Calculated properties

HSE06 hybrid DFT predicts that K<sub>3</sub>CdIn<sub>3</sub>Br<sub>8</sub> (R-3m) has a theoretical minimum direct band gap of 3.57 eV and a theoretical band gap in the presence of spin-orbit coupling of 3.50 eV.
r2SCAN meta-GGA gives CaZrFe<sub>2</sub>Si<sub>2</sub>C (Cm) a magnetic moment per atom of 0.0 μB/atom.
r2SCAN meta-GGA predicts that ZrTi<sub>3</sub> (Pmmn) has a nearest-neighbour spacing d(Ti–Ti) of 2.91 Å and a d<sub>NN</sub>(Zr–Ti) of 2.99 Å.
r2SCAN shifted to the HSE06 gap gives LiNbO<sub>2</sub> (lithium niobite) (R3m) an ordinary-ray index of refraction at a wavelength of 589 nm of 3.46 and a c-axis refractive index at 589 nm of 2.17.